Simulation summary

Ag5Sr (No. 191), biaxially strained by -1.5% in the (11-20) plane
functional: optB88-vdW
N(E) within ~0.2 eV of EF: 0.413 states/eV per atom
total energy per atom referenced to zero strain: 2.936 meV atom⁻¹
mean biaxial stress (tension positive): -1.417 GPa

Rb2TeBr4I2 (C2/m)
functional: r2SCAN
static εr: 8.1